Computed values

According to PBEsol+D3, Cs2SbO3F (I4mm) (remark: doubtful: the gap is so narrow that the bands may be inverted) has an electron effective mass m* of 0.44 m0. At the DFT (r2SCAN) level, Tl2LiIrCl6 (I4/m) (remark: doubtful) shows an electron effective mass m* of 0.87 m0. At the DFT-LDA level, Mg2ZnN2 (C2/m) shows an electron effective mass m* of 0.17 m0. According to DFT (r2SCAN), BaCa2O3 (Immm) has an electron effective mass m* of 0.61 m0.